First-principles data

amorphous SiO2 with 4.1 OH per nm², reaction O-H* + MoO2Cl2 → O-MoO2Cl* + HCl at a full inhibitor layer of benzotriazole (bound by benzotriazole + OH* → C6H4N3* + H2O; 2.1 per nm²), less one molecule per cell,, 1.45 nm² cell, gas at 10 Pa; transition-state theory on ωB97M-V//r2SCAN+rVV10 (remark: not checked against measurements; one patch of a glass that a learned potential made; the reference layer relaxed to a lower form; the slab has a lower form; with estimated vibrations); log10 of the net rate per site in s⁻¹ at 250 °C, for this reaction in the absence of competing ones: -3.5; log10 of the net rate per site in s⁻¹ at 400 °C, for this reaction in the absence of competing ones: -2.9; log10 of the net rate per site in s⁻¹ at 550 °C, for this reaction in the absence of competing ones: -2.4
amorphous HfO2 with 6.7 OH per nm², reaction O-H* + MoO2Cl2 → O-MoO2Cl* + HCl at a full inhibitor layer of ethanol (bound by EtOH + OH* → C2H5O* + H2O; 5.9 per nm²), 1.19 nm² cell, gas at 10 Pa; transition-state theory on rev-vdW-DF2//r2SCAN+rVV10 (remark: not checked against measurements; a surface atom is drawn up, over an unknown barrier; from a constrained structure, not a true saddle; one patch of a glass that a learned potential made; the separated products may be too high; the true top may be higher; with estimated vibrations); log10 of the net rate per site in s⁻¹ at 250 °C, for this reaction in the absence of competing ones: -7.2; log10 of the net rate per site in s⁻¹ at 400 °C, for this reaction in the absence of competing ones: -5.8; log10 of the net rate per site in s⁻¹ at 550 °C, for this reaction in the absence of competing ones: -4.8
clean W(110), reaction MoCl5 → MoCl4* + Cl* at a full inhibitor layer of acetylacetone (enol) (bound by Hacac → C5H7O2* + ½ H2; 2.7 per nm²), A = 1.48 nm², P = 10 Pa; transition-state theory on r2SCAN+rVV10 (remark: not checked against measurements; an unconfirmed saddle; other bonds change too; the inhibitors move aside, over an unknown barrier; the product can fall back, so it assumes a further step that takes 1 s; with estimated vibrations); log10 of the net rate per site in s⁻¹ at 250 °C, for this reaction in the absence of competing ones: 2.5; log10 of the net rate per site in s⁻¹ at 400 °C, for this reaction in the absence of competing ones: -0.2; log10 of the net rate per site in s⁻¹ at 550 °C, for this reaction in the absence of competing ones: -2.7
clean Ru(0001), reaction Ta(NMe2)5 → Ta(NMe2)4* + NMe2* (Ta(NMe2)5 = pentakis(dimethylamido)tantalum) at a full inhibitor layer of acetylacetone (enol) (bound by Hacac → C5H7O2* + ½ H2; 2.5 per nm²), less one molecule per cell,, A = 1.57 nm², P = 10 Pa; transition-state theory on r2SCAN+rVV10 (remark: not checked against measurements; a product has no bond to the surface, and might desorb; with estimated vibrations); log10 of the net rate per site in s⁻¹ at 150 °C, for this reaction in the absence of competing ones: -25.5; log10 of the net rate per site in s⁻¹ at 250 °C, for this reaction in the absence of competing ones: -21.9; log10 of the net rate per site in s⁻¹ at 350 °C, for this reaction in the absence of competing ones: -19.9
a-Al2O3 slab with 7.2 surface OH per nm², reaction O-H* + SiMe2(nBu)(NMe2) → O-SiMe2(nBu)* + HNMe2 (SiMe2(nBu)(NMe2) = butyl(dimethylamino)dimethylsilane), A = 2.22 nm², P = 10 Pa; transition-state theory on ωB97M-V//r2SCAN+rVV10 (remark: r2SCAN+rVV10 missed its lab check on sticking probabilities; a lower path may exist; one patch of a glass that a learned potential made; the slab has a lower form); log10 of the net rate per site in s⁻¹ at 150 °C, for this reaction in the absence of competing ones: -1.4; log10 of the net rate per site in s⁻¹ at 250 °C, for this reaction in the absence of competing ones: -1.7; log10 of the net rate per site in s⁻¹ at 350 °C, for this reaction in the absence of competing ones: -2.2; log10 of the net rate per site in s⁻¹ at 450 °C, for this reaction in the absence of competing ones: -2.5
amorphous Si3N4 with 4.3 NH2 and 4.3 NH per nm², reaction AlH3(NMe3) → AlH3* + NMe3 (AlH3(NMe3) = trihydrido(trimethylamine)aluminium), 1.16 nm² cell, gas at 10 Pa; transition-state theory on rev-vdW-DF2//r2SCAN+rVV10 (remark: this method missed its lab check on sticking probabilities; its edge-sharing tetrahedra may be unusually reactive; one patch of a glass that a learned potential made; the saddle may be that of another motion; the slab has a lower form); log10 of the net rate per site in s⁻¹ at 150 °C, for this reaction in the absence of competing ones: 4.4; log10 of the net rate per site in s⁻¹ at 250 °C, for this reaction in the absence of competing ones: 4.4; log10 of the net rate per site in s⁻¹ at 350 °C, for this reaction in the absence of competing ones: 4.2; log10 of the net rate per site in s⁻¹ at 450 °C, for this reaction in the absence of competing ones: 4.0